Simulation summary

| Compound | Symmetry | Method | ΔH_f [eV atom⁻¹] |
|---|---|---|---|
| monoclinic intermetallic BaAu2Al3 | C2/m, No. 12 | r2SCAN | -0.55 |
| orthorhombic M-type Fe12LaO19 | - | r2SCAN+U | -1.84 |
| ZrCo2Ga3 | Cmcm | r2SCAN | -0.32 |
| orthorhombic MgCs2I3Br | Immm, No. 71 | r2SCAN+rVV10 | -1.65 |